[DFT-HSE06] orthorhombic perovskite KNbO₃, Cs_{K} defect, 16.7% Cs: unit cell dimension a = 3.946 Å, b-axis length = 5.797 Å, unit-cell edge length c = 5.848 Å, mean distance between the dopant and its 12 nearest neighbours = 2.919 Å, atomic volume change ΔΩ/Ω0 = 3.033 %
[DFT-r2SCAN] A15 V₃Al, Li_{Al} defect, 1 in 8: density of states within about 0.4 eV of the Fermi energy = 1.190 states/eV per atom, electron spin polarization in an energy window around EF = -11.03 %, total spin moment per cell = 15.25 μB, maximum local spin moment = 0.577 μB